Calculated properties

Crystal & Space group & Theory & Cell volume per atom [Å³/atom] \\
\hline
Ga$_2$CoIr$_2$FeMn$_2$ & P$\bar{4}$m2, no. 115 & HISS & 13.9 \\